## Ni2WTa3 (Fmm2, #42), (101) face, no spin
DFT (r2SCAN) results
surface energy σ: 3.0 J/m^2

## In2CuLiS4 (I-4, #82), point defect V(In)^{0}, In-rich
r2SCAN+rVV10 results
E_form: 4.4 eV

## Y2BaF8 (C2/m, #12)
DFT (r2SCAN) results
D_calc: 5.04 g cm⁻³
energy relative to the most stable decomposition products: -6 meV atom⁻¹
cohesive energy E_c: 6.01 eV atom⁻¹
measured: density 4.97 g/cm³ (monoclinic, single crystal)

## InCuPt2 (P4/mmm, #123)
DFT (r2SCAN) results
modulus of rigidity (G): 68 GPa
Young's modulus (Y): 182 GPa

## Pb2Rh2Mg (P-3m1, #164)
DFT (r2SCAN) results
modulus of rigidity (G): 35 GPa
Young's modulus (Y): 93 GPa

## Cs3AsSe3 (P213, #198)
hybrid DFT (HSE06) results
calculated VBM–CBM gap: 2.9 eV

## Ga3NiYCa2 (Imm2, #44)
DFT-PBEsol results
E_f: -0.5 eV atom⁻¹

## TaCr7GaZn23N32 (Cm, #8)
DFT (r2SCAN) results
magnetic moment per atom: 0.0 μ_B/atom

## Cu2Bi2Se5 (P3m1, #156), (0001) face
r2SCAN+rVV10 results
surface energy σ: 0.2 J/m^2

## Hg7Ag16EuGe8Te16Se16 (P2, #3)
r2SCAN+rVV10 results
remark: the magnetic order is undecided
largest site-resolved magnetic moment: 6.81 μ_B
saturation magnetic polarisation J_s: 0.04 T
energetic preference for ferromagnetism over the lowest-lying alternative ordering: 0.0 meV per magnetic atom

## Sn (Ia-3)
DFT-PBEsol results
magnetic moment per atom: 0.0 μ_B/atom

## β-SO3
hybrid DFT (HSE06) results
calculated VBM–CBM gap: 7.6 eV

## VBeCsO4 (F-43m, #216)
DFT (r2SCAN) results
incompressibility: 96 GPa

## Ga2ZnP4H4 (I-4, #82)
a search for surface states (r2SCAN) results
remark: may differ on a face or cut of like energy; a learned potential puts a cut that couldn't be used 0.05 J/m² lower
calculated total in-gap energy width of surface states: 0.24 eV
calculated extent of occupied surface states into the band gap: 0.24 eV
calculated intrusion of empty surface bands into the bulk gap: 0.00 eV

## Hf7B10N2 (P-6m2, #187), (10-17) face
DFT-PBEsol results
surface energy σ: 3.0 J/m^2

## Ba2SF2 (P-3m1, #164)
DFT (r2SCAN) results
D_calc: 4.58 g cm⁻³
energy relative to the most stable decomposition products: 16 meV atom⁻¹
cohesive energy E_c: 5.22 eV atom⁻¹

## NiSc2 (Fd-3m, #227)
DFT (r2SCAN) results
E_f: -0.3 eV atom⁻¹

## BeLa2SiO2 (P63/mmc, #194)
DFT (r2SCAN) results
remark: with most of the surface rearranged
weighted surface energy γ̄ (Wulff shape): 0.98 J/m^2
ECS flatness: 1.31
elongation of the equilibrium morphology: 1
Wulff crystal sphericity: 0.93
energy of formation of a 5 nm nanocrystal: -2.111 eV atom⁻¹

## α-VTeO4 (P21/c, #14)
r2SCAN+U+rVV10 results
calculated direct band gap: 2.06 eV

## PdSi9 (P-3m1, #164)
DFT (r2SCAN) results
E_f: -0.1 eV atom⁻¹

## Sc2IF5 (P4/mmm, #123)
DD-RSH-CAM with spin-orbit coupling results
calculated VBM–CBM gap: 5.6 eV

## Pb2Ni5Ti (I4/mmm, #139)
DFT (r2SCAN) results
modulus of rigidity (G): 15 GPa
Young's modulus (Y): 41 GPa

## Al3AsS3 (P3m1, #156)
HSE06 with spin-orbit coupling where it matters, averaged at 300 K, over all directions results
direction-averaged hole mass from HSE06: 0.48 mₑ

## ScAlO3 (Pnma)
hybrid DFT (HSE06) results
calculated direct band gap: 6.66 eV
D_calc: 3.53 g cm⁻³
energy relative to the most stable decomposition products: 6 meV atom⁻¹
measured: ScAlO3 (perovskite, Pnma): density 4.28 g/cm³